Ca4BiSe2I (I4/mmm), on the lattice of Ca4BiTe2I by r2SCAN meta-GGA → mean electronic dielectric constant ε∞ 5.985, direction-averaged n(0) 2.446
dilead trioxide (Pb2O3) (R-3) by DFT-LDA → mean electronic dielectric constant ε∞ 6.854, direction-averaged n(0) 2.618